{"formula": "Mg-Ta co-doped h-BN-like GaN (8.33% Mg, 4.17% Ta of cation sites), constrained to be planar", "case": "stress-free, Ga42Mg4Ta2N48 SQS supercell, one configuration", "xc": "r²SCAN+rVV10", "effective coordination number (ECN) of Ga": 3.6, "mean interatomic distance from Ga to its bonded neighbors [Å]": 1.949, "effective coordination number (ECN) of Mg": 4.2, "mean interatomic distance from Mg to its bonded neighbors [Å]": 2.083, "effective coordination number (ECN) of Ta": 4.2, "mean interatomic distance from Ta to its bonded neighbors [Å]": 1.982}
{"formula": "Be/Ge co-doped zinc-blende GaN (12.5% Be and 12.5% Ge, as fractions of cation sites)", "case": "stress-free, Ga36Be6Ge6N48 SQS supercell, one configuration", "xc": "r²SCAN+rVV10", "effective coordination number (ECN) of Ga": 4.0, "mean interatomic distance from Ga to its bonded neighbors [Å]": 1.937, "effective coordination number (ECN) of Ge": 4.0, "mean interatomic distance from Ge to its bonded neighbors [Å]": 1.872, "effective coordination number (ECN) of Be": 3.9, "mean interatomic distance from Be to its bonded neighbors [Å]": 1.804}
{"formula": "(Be, Zr)-codoped w-GaN with Be on 25% and Zr on 25% of cation sites", "case": "stress-free, Ga24Be12Zr12N48 SQS supercell, one configuration", "xc": "r²SCAN+rVV10", "effective coordination number (ECN) of Ga": 3.9, "mean interatomic distance from Ga to its bonded neighbors [Å]": 1.948, "effective coordination number (ECN) of Be": 3.5, "mean interatomic distance from Be to its bonded neighbors [Å]": 1.772, "effective coordination number (ECN) of Zr": 4.2, "mean interatomic distance from Zr to its bonded neighbors [Å]": 2.087}
{"formula": "zinc blende GaN with Mg on 6.25% of the cation sites and Mo on 2.08% of the cation sites", "case": "stress-free, one quasi-random Ga44Mg3MoN48 cell", "xc": "r²SCAN+rVV10", "effective coordination number (ECN) of Ga": 4.0, "mean interatomic distance from Ga to its bonded neighbors [Å]": 1.945, "effective coordination number (ECN) of Mg": 3.9, "mean interatomic distance from Mg to its bonded neighbors [Å]": 2.038, "effective coordination number (ECN) of Mo": 4.0, "mean interatomic distance from Mo to its bonded neighbors [Å]": 1.866}
{"formula": "Mg/Sn co-doped zinc-blende GaN (4.17% Mg and 4.17% Sn, as fractions of cation sites)", "case": "stress-free, Ga44Mg2Sn2N48 SQS supercell, one configuration", "xc": "r²SCAN+rVV10", "effective coordination number (ECN) of Ga": 4.0, "mean interatomic distance from Ga to its bonded neighbors [Å]": 1.947, "effective coordination number (ECN) of Sn": 4.0, "mean interatomic distance from Sn to its bonded neighbors [Å]": 2.049, "effective coordination number (ECN) of Mg": 4.0, "mean interatomic distance from Mg to its bonded neighbors [Å]": 2.034}